r2SCAN predicts that RuSi [#221] (constant hydrostatic P = −2 GPa, (110)[001] shear, other σ$_{ij}$ relaxed, stress and strain referenced to the state under P alone) (remark: past the first instability in r2SCAN) has an ε$_{⊥}$ (normal to the slip plane) at shear strain γ = 35% of 9.9 %.

r2SCAN gives SrF2 [Fm-3m] (fluorite-type structure, in shear on (111) along [11-2], other stresses relaxed) (remark: past the first instability in r2SCAN) an ε$_{⊥}$ (normal to the slip plane) at shear strain γ = 24.5% of 1.4 %, an ε$_{⊥}$ (normal to the slip plane) at shear strain γ = 28% of 2.0 %, an ε$_{⊥}$ (normal to the slip plane) at shear strain γ = 31.5% of 2.3 %, an ε$_{⊥}$ (normal to the slip plane) at shear strain γ = 32.4% of 2.3 %, an ε$_{⊥}$ (normal to the slip plane) at shear strain γ = 33.2% of 2.0 % and an ε$_{⊥}$ (normal to the slip plane) at shear strain γ = 35% of 1.5 %.